DFT results

## Si dangling bond (backed by two C and one O) with added H near the interface of SiO2 on 3C-SiC(001), 0.8 Å into the 3C-SiC from interface 2
HISS results
remark: one site in one model; a lower structure may be missing; the same calculation in HSE06 missed its lab check
energy released on binding a free H atom, with the defect in charge state 0 both before and after: 3.49 eV
binding energy (positive if bound) relative to a free H atom (Fermi level at the VBM of 3C-SiC): 1.39 eV
binding energy (positive if bound) relative to a free H atom (Fermi level at mid-gap of 3C-SiC): 2.76 eV
binding energy (positive if bound) relative to a free H atom (Fermi level at the CBM of 3C-SiC): 3.49 eV

## wurtzite ZnO(10-10) bearing 11.9 F per nm² after fluorination, Si atom (in C3H9Si; bonded to 3 C, and to F of the surface) of reacted SiMe3Cl (split into C3H9Si (on F) and Cl (on Zn)), coverage 0.75 per nm²
HSE06 ΔSCF on r2SCAN+rVV10 geometries results
remark: not checked against measurements; the surface is metastable, as it has a lower form; other products may be lower
Si 2p3/2 photoelectron line shift in binding energy, with Si coordinated to 3 C and one Cl in TMCS vapor set to zero: 0.39 eV

## AbA–BcB stacking of bilayer MoSSe with its S-Mo-Se sheets in S-to-S contact, under a vertical pressure of 8 GPa, sites lettered from the bottom, anions in capitals
LDA results
remark: not checked against measurements
energy of the valence band top measured from the vacuum level above: -4.300 eV
CB edge position vs. top vacuum level: -4.043 eV

## one O atom on free-standing monolayer h-BN with a single B vacancy whose 3 rim atoms are replaced by O
RPBE-D3(0) on r2SCAN+rVV10 geometries results
remark: r2SCAN+rVV10 missed the one such barrier measured; bonds of the sheet break open; changing places with one of the sheet's atoms may be far easier; partly strain, at r2SCAN+rVV10's lattice constant
barrier height for translocation through the sheet starting from where it lands: 1.01 eV
energy of the membrane-crossing transition state relative to the separated atom and sheet: -0.75 eV
relative energy at the transition state for passing through the sheet (reference ½ O2): 2.13 eV
energy at the transition state for passing through, with respect to adsorption on the pristine sheet: 0.85 eV

## lanthanum on the hafnium site near the interface of a-HfO2 on a-InGaZn4O7, 0.8 Å into the amorphous HfO2 from interface 1, at a site bonded to 5 O
HSE06 results
remark: one site in one model
total spin magnetic moment (q = +1): 0.00 μB
shortest bond length of the La atom, to O, charge state +1: 2.211 Å
IAO atomic charge of La for the defect in charge state +1: 1.02 e

## amorphous In2O3, O atom (bonded to 4 In at 2.16 to 2.36 Å), defect-free, quenched sample 6
HSE06 on r2SCAN geometries results
remark: such values missed their lab check; a learned potential made the glass
oxygen-17 quadrupolar coupling C_Q: -2.90 MHz

## N vacancy close to the Si3N4/GaN interface for the two polar orientations of GaN, 0.8 Å into the GaN from interface 2, the N face, (000-1), of GaN against Si3N4, at a site bonded to 3 Ga + 1 Si
HSE06 results
remark: one site in one model; this method missed its lab check
isotropic 69Ga hyperfine splitting constant of the atom bearing the most spin density, in the 0 charge state: 665.8 MHz

## Cu substituting for Ru at the RuAl(110)/Ta-terminated WC-type TaN(0001) coincidence interface, substituting on the most compressed Ru site, one solute atom per 1.51 nm², matched at 6:10 surface cells, rotated by 24.7°, TaN strained by 1.6% and -0.5%
r²SCAN results
remark: not checked against measurements; an idealized interface, with no sites tried inside the TaN
E_seg relative to a substitutional site in bulk RuAl (negative if bound): 0.44 eV

## Sn5 cluster on freestanding monolayer MoS2 with one in 16 top S atoms missing, lowest flat-lying form
r2SCAN+rVV10 results
remark: the flat form isn't level
closest Sn···Sn contact within the cluster: 2.97 Å
shortest distance to a surface S atom: 2.61 Å
net atomic charge summed over the cluster, Bader method: 1.26 e
Hirshfeld net spin population N↑ − N↓ of the cluster: 0.0 μB
metal–support adhesion energy of the whole cluster, with the free cluster held in its adsorbed shape (positive if bound): 4.65 eV

## amorphous In-Ga-O with In:Ga = 1:5, O atom (bonded to 1 In and 2 Ga; to 3 Ga without the defect; 2.58 Å from the defect) at an O vacancy (charge +2; the missing O was bonded to 1 In and 2 Ga; nearest metals Ga at 2.1 Å, Ga at 2.4 Å, In at 2.5 Å, Ga at 3.6 Å and Ga at 3.6 Å)
HSE06 on r2SCAN geometries results
remark: such values missed their lab check; a learned potential made the glass; includes a lasting rearrangement of the glass
oxygen-17 quadrupolar coupling C_Q: -5.91 MHz

## the aqueous cleavage of the Si-N bond of Si(NH2)F2-NHSiH3 (a cluster model of silicon nitride) by H2F3⁻, 3 further explicit waters, etchant at 1 mol/L, associative path
PBE0-D3(BJ)/SMD//B3LYP-D4 results
remark: this method missed its lab check
Gibbs free energy change for forming the third intermediate (adduct) from the isolated reactants at 25 °C: -24.2 kJ mol⁻¹
Gibbs free energy of the fourth transition state (3 H transfers) relative to the separated reactants at 25 °C: -15.5 kJ mol⁻¹
G(INT4, adduct) − G(separated reactants) at 25 °C: -63.2 kJ mol⁻¹
Gibbs free energy of the fifth transition state (Si–N bond cleavage) relative to the separated reactants at 25 °C: -39.6 kJ mol⁻¹
ΔG(separated reactants → product complex) at 25 °C: -84.1 kJ mol⁻¹

## migration of the F atom deeper into ZrSi2 at its Si-terminated (021) surface, axes c < a < b, the most weakly bound atom of an adsorbed layer of 4.9 F atoms/nm² (3 per cell), with the others left on the surface, from its most stable site on the surface to that up to 2.58 Å deep
BEEF-vdW + harmonic transition-state theory on rescaled rev-vdW-DF2 geometries and vibrations results
remark: not checked against measurements; the saddle leads to a state with another adatom moved
log10 k (k in s⁻¹) at 200 °C: -26.9
log10 k (k in s⁻¹) at 300 °C: -20.1
log10 k (k in s⁻¹) at 400 °C: -15.3

## aqueous-phase H2O + SiH3-SiH3 step cleaving the Si-Si bond (cluster representation of silicon), 1 further explicit water, in pure water, direct path with no adduct
B3LYP-D4/C-PCM results
remark: this method missed its lab check
ΔG(lower → upper point) at T = 25 °C using the barrier-determining pair from ωB97M-V: 168.3 kJ mol⁻¹

## gas-phase formation of W(PH2)F5 and HF from WF6 and PH3 by protonolysis
transition-state theory with Eckart tunneling on ωB97M-V//ωB97X-D3(BJ) results
remark: this method missed its lab check on rates
log10 of the fraction of collisions leading to reaction at 100 °C (high-pressure limit): -27.9
log10 of the fraction of collisions leading to reaction at 200 °C (high-pressure limit): -22.8
log10 of the fraction of collisions leading to reaction at 300 °C (high-pressure limit): -19.5
log10 of the fraction of collisions leading to reaction at 400 °C (high-pressure limit): -17.1

## rutile titanium dioxide, substitutional Mo on the Ti site, net spin 1 μB at charge +1 and 2 μB at charge 0
HSE06 + one-dimensional multiphonon theory results
remark: depends on the cell's size; the host also self-traps holes; depends on where the coupling is taken; such values missed their lab check badly, and real capture can be far faster
direct nonradiative multiphonon hole capture cross section at room temperature, initial charge state 0: 1.3e-22 cm²
direct nonradiative multiphonon hole capture cross section at T = 150 K, initial charge state 0: 3e-23 cm²
direct nonradiative multiphonon hole capture cross section at T = 450 K, initial charge state 0: 6.9e-22 cm²
C_p (300 K, direct multiphonon capture, defect charge q = 0 before capture): 9.1e-16 cm³/s
E_a(σ_p) near 300 K, q = 0 before capture: 0.09 eV

## w-indium nitride, substitutional W on the In site, charge +3, no free-carrier scattering, 1e20 defects/cm³, averaged over directions
HSE06 (partly with r2SCAN force constants) + T-matrix and Boltzmann transport results
remark: the same calculation in r2SCAN missed its lab check on dopants that give free carriers; from a small supercell, whose images affect the defect strongly
lattice thermal conductivity κ_L at room temperature in the mass-only approximation for defect scattering: 89.3 W/m·K